First-principles data

An O atom (bonded to 2 Si at 1.64 to 1.65 Å with an angle of 142°; 2.3 Å from the defect's centre; 0.1 Å into the Si from the interface) at a regular Si-Si bond with added O (charge 0; 1.5 Å into the Si from the interface) in a stack of SiO2 film on the Si(001) substrate in model 3 was studied in HSE06 hybrid DFT (remark: one small model of the interface), where its ground-state O partial charge from intrinsic atomic orbitals equals -0.89 e. Within HSE06 hybrid DFT, an O atom (bonded to 2 Ge at 1.69 to 1.88 Å with an angle of 122°; 1.9 Å from the defect's centre; 5.3 Å into the amorphous GeO2 from the interface) at a Ge dangling bond (backed by three O) (charge -1; 3.4 Å into the amorphous GeO2 from the interface) in a stack of GeO2 on (001)-oriented Ge (remark: one small model of the interface) is found to have a ground-state O partial charge from intrinsic atomic orbitals of -0.83 e.